wurtzite GaN (P63mc), In on Ga's site next to a vacancy of Ga, net spin 3 μB at charge 0 and 2 μB at charge -1 by HISS (remark: the spin is unsure; such values missed their lab check) => emission FWHM at 0 K for electron capture in charge state 0 0.43 eV, PL band width W(0 K) for hole capture by the -1 state 0.41 eV
baddeleyite-type HfO₂, hafnium–oxygen divacancy, on the O site with 3 Hf neighbours at a mean 2.08 Å, net spin 2 μB at charge +2 and 1 μB at charge +1 by HISS (remark: such values missed their lab check) => emission FWHM at 0 K for electron capture in charge state +2 0.61 eV
β-Si₃N₄, complex of phosphorus incorporated on the silicon sublattice and a nitrogen vacancy defect, on the N site with 3 Si neighbours at a mean 1.74 Å, net spin 0 μB at charge 0 and 1 μB at charge -1 by HSE (remark: one charge is never the lowest (negative U); such values missed their lab check) => PL band width W(0 K) for hole capture by the -1 state 0.64 eV
diamond (C), substitutional scandium impurity, net spin 0 μB at charge +1 and 1 μB at charge 0 by DD-r²SCAN (remark: the spin is unsure; may be a broken-symmetry spin state; such values missed their lab check) => emission FWHM at 0 K for electron capture in charge state +1 0.24 eV, PL band width W(0 K) for hole capture by the 0 state 0.24 eV
quartz (SiO₂) (P3₂21, no. 154), complex of phosphorus incorporated on the silicon sublattice and an oxygen interstitial, net spin 1 μB at charge 0 and 0 μB at charge -1, in a metastable form at charge -1 by DD-r²SCAN (remark: such values missed their lab check) => emission FWHM at 0 K for electron capture in charge state 0 0.76 eV, PL band width W(0 K) for hole capture by the -1 state 0.73 eV
c-Si, complex of a substitutional bismuth impurity and a substitutional tellurium impurity, net spin 0 μB at charge +3 and 1 μB at charge +2 by DD-r²SCAN (remark: one charge is never the lowest (negative U); the pair isn't bound at some charges; such values missed their lab check) => emission FWHM at 0 K for electron capture in charge state +3 0.06 eV
4H-SiC (P6₃mc, no. 186), complex of vanadium incorporated on the silicon sublattice and interstitial hydrogen, on the quasi-cubic site of Si, net spin 1 μB at charge +1 and 2 μB at charge 0 by r²SCAN (remark: such values missed their lab check) => emission FWHM at 0 K for electron capture in charge state +1 0.33 eV, PL band width W(0 K) for hole capture by the 0 state 0.32 eV
zincblende InP, bismuth incorporated on the indium sublattice, net spin 0 μB at charge +2 and 1 μB at charge +1 by HSE (remark: such values missed their lab check) => emission FWHM at 0 K for electron capture in charge state +2 0.18 eV
CuAu-type InGaAs₂, titanium incorporated on the gallium sublattice, net spin 0 μB at charge +1 and 1 μB at charge 0 by DD-r²SCAN (remark: such values missed their lab check) => emission FWHM at 0 K for electron capture in charge state +1 0.13 eV, PL band width W(0 K) for hole capture by the 0 state 0.13 eV
2H-MoS₂ (P6₃/mmc, no. 194), nitrogen incorporated on the sulfur sublattice, net spin 1 μB at charge 0 and 0 μB at charge -1 by HISS (remark: such values missed their lab check) => emission FWHM at 0 K for electron capture in charge state 0 0.09 eV, PL band width W(0 K) for hole capture by the -1 state 0.07 eV
2H-AlN, osmium incorporated on the aluminum sublattice, net spin 1 μB at charge 0 and 2 μB at charge -1 by HISS (remark: such values missed their lab check) => emission FWHM at 0 K for electron capture in charge state 0 0.54 eV, PL band width W(0 K) for hole capture by the -1 state 0.54 eV
monoclinic ZrO2 (P21/c), As on Zr's site, net spin 1 μB at charge 0 and 0 μB at charge -1 by DD-r²SCAN (remark: one charge is never the lowest (negative U); the host also self-traps holes; such values missed their lab check) => PL band width W(0 K) for hole capture by the -1 state 0.47 eV
zinc-blende GaSb (F-43m), vanadium (V, which isn't a vacancy) on Ga's site, net spin 2 μB at charge 0 and 3 μB at charge -1 by HSE (remark: such values missed their lab check) => emission FWHM at 0 K for electron capture in charge state 0 0.08 eV, PL band width W(0 K) for hole capture by the -1 state 0.09 eV
α-Al₂O₃ (R3̄c, no. 167), silver incorporated on the aluminum sublattice, net spin 2 μB at charge 0 and 1 μB at charge -1 by DD-r²SCAN (remark: such values missed their lab check) => emission FWHM at 0 K for electron capture in charge state 0 0.68 eV, PL band width W(0 K) for hole capture by the -1 state 0.65 eV
HfSiO4 (I41/amd), Si on Hf's site, net spin 2 μB at charge +2 and 1 μB at charge +1 by HSE (remark: the same atoms are lower as another defect; such values missed their lab check) => emission FWHM at 0 K for electron capture in charge state +2 0.50 eV
Hf1 O4 Zr1 (Pc, no. 7), oxygen interstitial, net spin 1 μB at charge -1 and 0 μB at charge -2 by HISS (remark: one charge is never the lowest (negative U); such values missed their lab check) => emission FWHM at 0 K for electron capture in charge state -1 0.69 eV
periclase (MgO), rhenium incorporated on the magnesium sublattice, net spin 3 μB at charge +2 and 2 μB at charge +1 by HSE (remark: such values missed their lab check) => emission FWHM at 0 K for electron capture in charge state +2 0.71 eV, PL band width W(0 K) for hole capture by the +1 state 0.73 eV
zincblende GaAs, complex of sulfur incorporated on the arsenic sublattice and a gallium vacancy defect, net spin 1 μB at charge -1 and 0 μB at charge -2 by r²SCAN (remark: such values missed their lab check) => emission FWHM at 0 K for electron capture in charge state -1 0.11 eV, PL band width W(0 K) for hole capture by the -2 state 0.08 eV
B1 N1 (F4̄3m, no. 216), manganese incorporated on the boron sublattice, net spin 1 μB at charge +1 and 2 μB at charge 0, in a metastable form at charge 0 by r²SCAN (remark: a lower electronic state was found; such values missed their lab check) => emission FWHM at 0 K for electron capture in charge state +1 0.47 eV, PL band width W(0 K) for hole capture by the 0 state 0.52 eV
monoclinic Ga₂O₃, strontium incorporated on the gallium sublattice, on the Ga site with 6 O neighbours at a mean 2.00 Å, net spin 1 μB at charge +2 and 2 μB at charge +1 by HISS (remark: the same atoms are lower as another defect; the spin is unsure; may be a broken-symmetry spin state; such values missed their lab check) => emission FWHM at 0 K for electron capture in charge state +2 0.61 eV
rutile SnO₂, palladium incorporated on the tin sublattice, net spin 1 μB at charge +1 and 0 μB at charge 0 by HSE (remark: such values missed their lab check) => emission FWHM at 0 K for electron capture in charge state +1 0.50 eV
alpha-Ge, complex of a substitutional carbon impurity and a substitutional carbon impurity, net spin 1 μB at charge -1 and 0 μB at charge -2 by DD-r²SCAN (remark: the spin is unsure; the pair isn't bound at some charges; such values missed their lab check) => PL band width W(0 K) for hole capture by the -2 state 0.11 eV